Crystal  Symmetry  Case  Theory  Remark  Energy difference ΔE with respect to the P222 ordered configuration [meV atom⁻¹]
CuAgZnBr4  P1  P1 order with 67% unlike pairs  r²SCANh  doubtful: it includes the strain energy of another functional's geometry  14.06